First-principles data

Crystal	Space group	Case	Method	Remark	Result
NbRuCo4	F-43m	-	N12	-	density of states N(E) averaged over approximately EF ± 0.4 eV 1.464 states/eV per atom; spin polarization around the Fermi energy -41.65 %; largest on-site spin moment 1.322 Bohr magnetons
RuRhPt2Al4	P4mm	neutral missing Al atom (v(Al)) (next to 8 Pt), 32-site supercell, all Δμ = 0 relative to the elemental phases	AM05	doubtful: it includes the strain energy of another functional's geometry	formation energy 1.64 eV
HfGeSi2O8	Cmm2	-	DFT (PBEsol)	-	hole effective mass mh* harmonically averaged over directions 1.706 m_e; modulus of rigidity (Hill average) 143.9 GPa; modulus of elasticity (Hill average) 361.7 GPa; Poisson's ratio (Voigt–Reuss–Hill average) 0.257; longitudinal acoustic velocity (polycrystalline average) 8.270 km/s
LaCu2Zn10	P-1	neutral missing Cu atom (v(Cu)), 26-site supercell, all Δμ = 0 relative to the elemental phases	hybrid DFT (HSE06)	doubtful: it includes the strain energy of another functional's geometry	formation energy 1.11 eV
SrSeO4	P21/c	(001) surface, 10.4 Å film	HSE12s	-	computed E_gap 6.23 eV
Be2SeTe	I-42d	-	GLLB-SC	doubtful	me* 0.35 m_e
Ti3InS6	R-3	-	DFT (r2SCAN)	-	formation energy -1.41 eV atom⁻¹
Ba3In2Bi2Sb2	Cm	-	DFT (r2SCAN)	-	density of states N(E) averaged over approximately EF ± 0.4 eV 0.193 states/eV per atom; ΔH_mix relative to Ba3In2Bi4 (C2/m) and Ba3In2Sb4 (C2/m) 2.287 meV atom⁻¹